Task: estimate the rev-vdW-DF2 result for Si2Cl6 adsorbed on the (110) facet of tetragonal-phase MoSi2 terminated by molybdenum and silicon (remark: this method missed its lab check on binding energies).
Answer: harmonic Gibbs free energy of adsorption at 10 Pa and 200 °C -0.75 eV, harmonic Gibbs free energy of adsorption at 10 Pa and 300 °C -0.48 eV and harmonic Gibbs free energy of adsorption at 10 Pa and 400 °C -0.21 eV

Q: What does r2SCAN+rVV10//rev-vdW-DF2 give for chd adsorbed on Al/Ru-terminated RuAl(110) (chd: 1,3-cyclohexadiene) (remark: the same calculation in rev-vdW-DF2 missed its lab check on binding energies; the slab's lower magnetic state isn't used)?
A: The harmonic Gibbs free energy of adsorption at 10 Pa and 200 °C is -0.97 eV, the harmonic Gibbs free energy of adsorption at 10 Pa and 300 °C is -0.69 eV and the harmonic Gibbs free energy of adsorption at 10 Pa and 400 °C is -0.42 eV.